Calculated properties

Al2InGa3As6 in Cm; DFT-PBEsol; highest Γ-point phonon frequency of the simulation cell 358.1 cm^-1; ΔH_mix relative to InGaAs2 (R3m) and AlGaAs2 (R3m) -2.228 meV atom⁻¹
trigonal Ga6PAs5 in P3m1; DFT-r2SCAN (remark: doubtful: it includes the strain energy of another functional's geometry); formation energy -0.45 eV/atom